First-principles data

compound, symmetry, system, method, remark, result
ordered Mg0.2Hg0.8Te, R3m, "(0 1 0) facet, 6.9 Å thick", HISS, doubtful: the cell's symmetry or starting geometry may have kept it from a lower structure, theoretical bandgap energy 1.87 eV
tetragonal SrTiO3, I4/mcm, "Te substituting for Ti, 1 in 8", MACE-MPA-0+D3(BJ) (machine-learned potential), -, energy of substitution 7.26 eV
lutetium sesquitelluride, Fddd, "(0 0 1) facet, 6.3 Å thick", SOGGA, -, conduction band minimum below the vacuum level 3.68 eV
GaIr2LaGe, P4/nmm, -, r²SCAN, -, unit cell dimension a 4.224 Å; c-axis lattice parameter 10.50 Å